1. sulvanite-type Cu3TaTe4(100) on a cubic ScF3(100) substrate: r2SCAN+rVV10 ideal work of separation (W_sep) 0.249 J m⁻², minimum distance across the interface d_min 2.22 Å, interface dipole 0.0332 eV
2. hexagonal AlN(11-20) on a β-NaN3(01-12) substrate: r2SCAN+rVV10 ideal work of separation (W_sep) 0.793 J m⁻², minimum distance across the interface d_min 2.02 Å, interface dipole 2.32 eV
3. hexagonal MgB2(10-10) on a fcc Cu(100) substrate, fit 4: r2SCAN+rVV10 ideal work of separation (W_sep) 3.26 J m⁻², minimum distance across the interface d_min 1.96 Å, Φ(MgB2) − Φ(Cu) 0.0456 eV
4. P63/mmc MoSe2(0001) on Pca21 Bi2MoO6(100): r2SCAN+rVV10 ideal work of separation (W_sep) 0.347 J m⁻², minimum distance across the interface d_min 2.98 Å, interface dipole -0.375 eV
5. cubic CaS(100) on a cubic Si(110) substrate, fit 2: r2SCAN+rVV10 ideal work of separation (W_sep) 0.580 J m⁻², minimum distance across the interface d_min 2.30 Å, interface dipole -2.32 eV
6. cubic Mo3Si(111) on a hexagonal TaS2(0001) substrate: r2SCAN+rVV10 ideal work of separation (W_sep) 2.79 J m⁻², minimum distance across the interface d_min 2.46 Å, Φ(Mo3Si) − Φ(TaS2) -1.92 eV
7. tetragonal MoO2(101) on a monoclinic Ta2O5(100) substrate: r2SCAN+rVV10 (remark: this method failed a lab check: work of separation) ideal work of separation (W_sep) 2.77 J m⁻²
8. P4mm BaTiO3(210) on I-42d AgGaTe2(110): r2SCAN+rVV10 ideal work of separation (W_sep) 0.800 J m⁻², minimum distance across the interface d_min 1.85 Å
9. orthorhombic BeSiN2(010) on a tetragonal SnO2(100) substrate, fit 2: r2SCAN+rVV10 ideal work of separation (W_sep) 2.21 J m⁻², minimum distance across the interface d_min 1.57 Å, interface dipole -0.457 eV
10. Pm-3m FeRh(100) on Fm-3m TiN(100): r2SCAN+rVV10 ideal work of separation (W_sep) 3.77 J m⁻², minimum distance across the interface d_min 1.94 Å, Φ(FeRh) − Φ(TiN) 0.980 eV
11. rhombohedral KNdTe2(10-14) on a cubic Si(110) substrate: r2SCAN+rVV10 ideal work of separation (W_sep) 0.742 J m⁻², minimum distance across the interface d_min 2.58 Å, interface dipole -0.922 eV
12. film of Ag(111) on TaN-terminated Ta2N(−12−11) (ε-Fe2N type): r2SCAN+rVV10 separation work 2.51 J m⁻², W_adh (upper limit 2 × metal surface energy) 2.48 J m⁻², contact angle 0 degrees, interface spacing 2.36 Å